amorphous TeO2, C_i defect, site average; hybrid DFT (HSE06) (remark: this method missed its lab check; a learned potential made the glass); vertical level above valence band (charge +2 to +3) 0.30 eV; vertical level below conduction band (charge +2 to +3) 3.61 eV
amorphous Al2O3, Cr on Al's site, mean over sites; hybrid DFT (HSE06) (remark: this method missed its lab check; a learned potential made the glass); vertical level above valence band (charge +2 to +1) 1.75 eV; vertical level below conduction band (charge +2 to +1) 3.70 eV; vertical level above valence band (charge +1 to 0) 2.94 eV; vertical level below conduction band (charge +1 to 0) 2.52 eV; vertical level above valence band (charge -1 to 0) 2.38 eV; vertical level below conduction band (charge -1 to 0) 3.09 eV